Computed values

Crystal; Functional; Remark; Result
β-In0.5Ga1.5O3–β-In0.25Ga1.75O3 heterointerface on β-In0.25Ga1.75O3(001); a dielectric-dependent hybrid + spin-orbit coupling; this method failed a lab check: barrier for holes; hole barrier from the first layer into the second 0.053 eV
Al0.25Ga0.75Sb–Cd0.375Mg0.625S0.0625Se0.6875Te0.25 heterointerface on GaSb(110); HSE06 + spin-orbit coupling; -; "hole barrier from the first layer into the second 1.613 eV; computed first layer's gap 0.886 eV; computed second layer's gap 2.169 eV"
SrZrO3–PbSnO3 heterointerface on PbSnO3(001); a dielectric-dependent hybrid + spin-orbit coupling; -; "hole barrier from the first layer into the second -1.044 eV; computed first layer's gap 5.913 eV; computed second layer's gap 3.003 eV"
Ba0.5Pb0.5HfO3–LaSc0.5In0.5O3 heterointerface on Ca0.5Pb0.5ZrO3(001); a dielectric-dependent hybrid + spin-orbit coupling; -; "hole barrier from the first layer into the second 0.312 eV; computed first layer's gap 4.043 eV; computed second layer's gap 6.402 eV"
β-Al1.25In0.5Ga0.25O3–β-In0.25Ga1.75O3 heterointerface on β-Ga2O3(001); a dielectric-dependent hybrid + spin-orbit coupling; this method failed a lab check: barrier for holes; hole barrier from the first layer into the second -0.173 eV
β-Ga2O3–β-Al0.75Ga1.25O3 heterointerface on β-Al0.5In0.25Ga1.25O3(001); a dielectric-dependent hybrid + spin-orbit coupling; this method failed a lab check: barrier for holes; hole barrier from the first layer into the second 0.021 eV
Ba0.5Sr0.5TiO3/SrHfO3 on LaAl0.25In0.75O3(001); a dielectric-dependent hybrid + spin-orbit coupling; -; "hole barrier from the first layer into the second 0.935 eV; computed first layer's gap 3.150 eV; computed second layer's gap 6.388 eV"
β-AlGaO3–β-Al0.75Ga1.25O3 heterointerface on β-Ga2O3(010); a dielectric-dependent hybrid + spin-orbit coupling; this method failed a lab check: barrier for holes; hole barrier from the first layer into the second -0.017 eV